DFT results

Crystal; System; Theory; Remark; Result
a free-standing (011) film of 10 cation layers cut from monoclinic (P21/c) Hf0.5Zr0.5O2; Hf and Zr in alternate planes, bare; r²SCAN+rVV10; "the same calculation in HSE06 missed its lab check; the k-mesh can miss a band edge"; ionisation potential from the bulk valence band maximum averaged over the two faces 6.31 eV
free-standing (100)-cut membrane of rutile-structured TiO2 (P42/mnm) comprising 6 cationic layers; 2×2 slab model with a 54 Å² cross section, 3 NH3 added to each of its two faces; r²SCAN+rVV10; "not checked against measurements; sensitive to the arrangement of H; the k-mesh can miss a band edge"; "IP (average of both sides) 5.01 eV; electron affinity referenced to the mean vacuum level of the two surfaces 2.49 eV; calculated energy band gap (counting any surface states) 2.52 eV"